DFT results

* unsaturated Si bond on an Si atom bonded to one Ge, one O and one Si near the interface of HfO2/SiO2 on Si0.5Ge0.5(001) with the in-plane lattice constant of Si, 0.4 Å into the Si0.5Ge0.5 from interface 4, the lower (001) face of Si0.5Ge0.5 against SiO2, total charge 0, reaction: Si-H + H2O → Si-OH + H2: HSE06 + transition-state theory with a kT/h prefactor (remark: one path at one site in one model; the molecule starts bonded to another atom; not checked against measurements) log10 of the zero-point-energy-corrected forward reaction frequency in Hz (s⁻¹) at 125 °C -15.4, log10 of the zero-point-energy-corrected forward reaction frequency in Hz (s⁻¹) at 400 °C -3.6
* Ge dangling bond backed by two Si and one Ge near the interface of SiO2 on relaxed Si0.25Ge0.75(001), 0.9 Å into the Si0.25Ge0.75 from interface 1, total charge 0, reaction: Ge-H + HF → Ge-F + H2: HSE06 + transition-state theory with a kT/h prefactor (remark: one path at one site in one model; an end point may not be fully relaxed; not checked against measurements) log10 of the zero-point-energy-corrected forward reaction frequency in Hz (s⁻¹) at 125 °C -8.8, log10 of the zero-point-energy-corrected forward reaction frequency in Hz (s⁻¹) at 400 °C 0.3, log10(k_rev/s⁻¹) with zero-point energy correction at 125 °C 1.5, log10(k_rev/s⁻¹) with zero-point energy correction at 400 °C 6.4
* Ge dangling bond backed by two Si and one Ge near the interface of SiO2 on relaxed Si0.5Ge0.5(001), 0.5 Å into the Si0.5Ge0.5 from interface 2, total charge +1, reaction: Ge-H + H in a bond of the channel → bare Ge + H2: HSE06 + transition-state theory with a kT/h prefactor (remark: one path at one site in one model; the reactants have a lower arrangement; this method missed its lab check) log10 of the zero-point-energy-corrected forward reaction frequency in Hz (s⁻¹) at 125 °C -3.4, log10 of the zero-point-energy-corrected forward reaction frequency in Hz (s⁻¹) at 400 °C 3.5
* normal Si-O bond near the interface of a-Y2O3 on a-SiO2, 0.7 Å into the amorphous SiO2 from interface 1, total charge 0, reaction: Si-O + H2 → Si-H + H-O: HSE06 + transition-state theory with a kT/h prefactor (remark: one path at one site in one model; may include a change elsewhere in the stack; not checked against measurements) log10 of the zero-point-energy-corrected forward reaction frequency in Hz (s⁻¹) at 125 °C -4.4, log10 of the zero-point-energy-corrected forward reaction frequency in Hz (s⁻¹) at 400 °C 2.9, log10(k_rev/s⁻¹) with zero-point energy correction at 125 °C -4.5, log10(k_rev/s⁻¹) with zero-point energy correction at 400 °C 2.8
* O vacancy adjacent to the Si(001)/SiO2 interface in model 3, 5.7 Å into the amorphous SiO2 from interface 1, total charge 0, reaction: Si-Si + H2O → Si-OH + H-Si: HSE06 + transition-state theory with a kT/h prefactor (remark: one path at one site in one model; not checked against measurements) log10 of the zero-point-energy-corrected forward reaction frequency in Hz (s⁻¹) at 125 °C -2.0, log10 of the zero-point-energy-corrected forward reaction frequency in Hz (s⁻¹) at 400 °C 4.3, log10(k_rev/s⁻¹) with zero-point energy correction at 125 °C -26.4, log10(k_rev/s⁻¹) with zero-point energy correction at 400 °C -10.1
* Si_2O≡Si• center near the interface in model 2 of HfO2/SiO2 on Si(001), 0.5 Å into the Si from interface 1, the upper (001) face of Si against SiO2, total charge 0, reaction: Si• + H2O → Si-OH + H: HSE06 + transition-state theory with a kT/h prefactor (remark: one path at one site in one model; the released atom ends up bonded, not free; not checked against measurements) log10 of the zero-point-energy-corrected forward reaction frequency in Hz (s⁻¹) at 125 °C 10.0, log10 of the zero-point-energy-corrected forward reaction frequency in Hz (s⁻¹) at 400 °C 11.4, log10(k_rev/s⁻¹) with zero-point energy correction at 125 °C -12.0, log10(k_rev/s⁻¹) with zero-point energy correction at 400 °C -1.6
* near-interface trivalent silicon (two Si back bonds, one O back bond), Al2O3/SiO2 bilayer on Si(001), 0.5 Å into the Si from interface 1, the upper (001) face of Si against SiO2, total charge 0, reaction: Si• + H2 → Si-H + H: r2SCAN + transition-state theory with a kT/h prefactor (remark: one path at one site in one model; the released atom ends up bonded, not free; the same calculation in HSE06 missed its lab check) log10 of the zero-point-energy-corrected forward reaction frequency in Hz (s⁻¹) at 125 °C 4.3, log10 of the zero-point-energy-corrected forward reaction frequency in Hz (s⁻¹) at 400 °C 8.1, log10(k_rev/s⁻¹) with zero-point energy correction at 125 °C 5.1, log10(k_rev/s⁻¹) with zero-point energy correction at 400 °C 8.5
* dangling bond of O3≡Ge• type near the Ge(001)/GeO2 interface, 3.7 Å into the amorphous GeO2 from interface 2, total charge 0, reaction: Ge-H + HCl → Ge-Cl + H2: r2SCAN + transition-state theory with a kT/h prefactor (remark: one path at one site in one model; an end point may not be fully relaxed; the reactants have a lower arrangement; not checked against measurements) log10 of the zero-point-energy-corrected forward reaction frequency in Hz (s⁻¹) at 125 °C -15.9, log10 of the zero-point-energy-corrected forward reaction frequency in Hz (s⁻¹) at 400 °C -3.9
* Ga DB backed by three As atoms near the In0.5Ga0.5As(110)/Al2O3 interface, 0.8 Å into the In0.5Ga0.5As from interface 2, the lower (110) face of In0.5Ga0.5As against Al2O3, total charge 0, reaction: Ga-H → bare Ga + H in a nearby bond: RPBE + transition-state theory with a kT/h prefactor (remark: one path at one site in one model; the bonds that change differ from those named; not checked against measurements) log10 of the zero-point-energy-corrected forward reaction frequency in Hz (s⁻¹) at 125 °C -3.6, log10 of the zero-point-energy-corrected forward reaction frequency in Hz (s⁻¹) at 400 °C 3.4
* Si dangling bond with one Ge and two O back-bonds close to the interface between a SiO2 overlayer and Ge(001), 1.1 Å into the amorphous SiO2 from interface 2, total charge 0, reaction: Si• + HCl → Si-Cl + H: LC-ωPBE + transition-state theory with a kT/h prefactor (remark: one path at one site in one model; not checked against measurements) log10 of the zero-point-energy-corrected forward reaction frequency in Hz (s⁻¹) at 125 °C 10.1, log10 of the zero-point-energy-corrected forward reaction frequency in Hz (s⁻¹) at 400 °C 11.5
* C dangling bond back-bonded to three Si atoms near the interface of SiO2 on the polar (0001) and (000-1) faces of 4H-SiC, 0.8 Å into the 4H-SiC from interface 2, the C face, (000-1), of 4H-SiC against SiO2, total charge 0, reaction: C• + H2S → C-SH + H: RPBE + transition-state theory with a kT/h prefactor (remark: one path at one site in one model; the bonds that change differ from those named; not checked against measurements) log10 of the zero-point-energy-corrected forward reaction frequency in Hz (s⁻¹) at 125 °C -13.2, log10 of the zero-point-energy-corrected forward reaction frequency in Hz (s⁻¹) at 400 °C -2.3
* an O vacancy near the interface of Si4O5N2 on Si(001), 1.9 Å into the amorphous Si4O5N2 from interface 1, total charge 0, reaction: Si-Si + HF → Si-F + H-Si: r2SCAN+rVV10 + transition-state theory with a kT/h prefactor (remark: one path at one site in one model; not checked against measurements) log10 of the zero-point-energy-corrected forward reaction frequency in Hz (s⁻¹) at 125 °C 6.5, log10 of the zero-point-energy-corrected forward reaction frequency in Hz (s⁻¹) at 400 °C 9.4, log10(k_rev/s⁻¹) with zero-point energy correction at 125 °C -13.5, log10(k_rev/s⁻¹) with zero-point energy correction at 400 °C -2.5
* regular Si-N bond near the interface of nitrided SiO2 on Si0.75Ge0.25(110) strained to Si, 0.2 Å into the amorphous SiO2 from interface 1, total charge 0, reaction: Si-N + H2 → Si-H + H-N: r2SCAN+rVV10 + transition-state theory with a kT/h prefactor (remark: one path at one site in one model; may include a change elsewhere in the stack; not checked against measurements) log10 of the zero-point-energy-corrected forward reaction frequency in Hz (s⁻¹) at 125 °C 0.3, log10 of the zero-point-energy-corrected forward reaction frequency in Hz (s⁻¹) at 400 °C 5.7, log10(k_rev/s⁻¹) with zero-point energy correction at 125 °C -8.7, log10(k_rev/s⁻¹) with zero-point energy correction at 400 °C 0.3
* single O vacancy near where noncrystalline Al2O3 meets the (001) face of SnO, 2.7 Å into the amorphous Al2O3 from interface 1, total charge +1, reaction: H in the O vacancy → the vacancy + H on a nearby anion: r2SCAN+rVV10 + transition-state theory with a kT/h prefactor (remark: one path at one site in one model; not checked against measurements) log10 of the zero-point-energy-corrected forward reaction frequency in Hz (s⁻¹) at 125 °C -15.1, log10 of the zero-point-energy-corrected forward reaction frequency in Hz (s⁻¹) at 400 °C -3.4
* unsaturated bond on a Si atom bonded to three other Si atoms, close to the interface of Al2O3 on Si(001), 0.5 Å into the Si from interface 2, the lower (001) face of Si against Al2O3, total charge -1, reaction: Si-H + H in a bond of the channel → bare Si + H2: HISS + transition-state theory with a kT/h prefactor (remark: one path at one site in one model; the bonds that change differ from those named; the same calculation in HSE06 missed its lab check) log10 of the zero-point-energy-corrected forward reaction frequency in Hz (s⁻¹) at 125 °C -1.8, log10 of the zero-point-energy-corrected forward reaction frequency in Hz (s⁻¹) at 400 °C 4.5, log10(k_rev/s⁻¹) with zero-point energy correction at 125 °C -0.2, log10(k_rev/s⁻¹) with zero-point energy correction at 400 °C 5.4
* near-interface Si dangling bond (back bonds: 2 Si, 1 O) in HfO2 on Si(001), 0.4 Å into the Si from interface 1, the upper (001) face of Si against HfO2, total charge 0, reaction: Si-H → H in one of that atom's back bonds: HSE06 + transition-state theory with a kT/h prefactor (remark: one path at one site in one model; this method missed its lab check) log10 of the zero-point-energy-corrected forward reaction frequency in Hz (s⁻¹) at 125 °C -10.8, log10 of the zero-point-energy-corrected forward reaction frequency in Hz (s⁻¹) at 400 °C -0.9